| Compound | Symmetry | Method | Formation energy [eV per atom] |
|---|---|---|---|
| ZrCd | P4/nmm | PET-OMAD-S (machine-learned potential) | -0.15 |